Computed values

Within DFT (PBE), rutile tin dioxide (ε_biax = -1.5% in the (001) plane) is found to have an electron effective mass of 0.19 m₀. As measured, unstrained SnO2 (P42/mnm) has an electron mass of 0.3 m_e (density-of-states).
antifluorite sodium sulfide was studied in LDA (VWN), where its electron effective mass equals 0.27 m₀.
Within DFT (PBE), Ga2AlN3 (P3m1) (ε_biax = +2% in the (0001) plane) is found to have an electron effective mass of 0.18 m₀.
Within WC, rorisite (CaFCl) (P4/nmm) (+3% biaxial strain in the (001) plane) is found to have an electron effective mass of 0.64 m₀.
zinc-blende BP (F-43m) was studied in RPBE+D3, where its electron effective mass equals 0.31 m₀. As measured, BP (F-43m) has an electron mass of 0.67 m_e (zincblende, 300 K).
Within LAK, SnSiO4 (I-4) is found to have an electron effective mass of 0.54 m₀.
3C-silicon carbide (F-43m) (at 5 GPa) was studied in PW91, where its electron effective mass equals 0.28 m₀. Experimentally, SiC (zincblende, F-43m) at ambient pressure has an electron mass of 0.31 m_e.
Within DFT (PBE), zincblende gallium phosphide (F-43m) (ε_biax = +0.75% in the (001) plane) (remark: doubtful: the k-points may have missed a band edge, or a crossing of bands) is found to have an electron effective mass of 0.34 m₀. Experimentally, unstrained GaP (zincblende, F-43m) has an electron mass of 0.35 m_e (X minimum).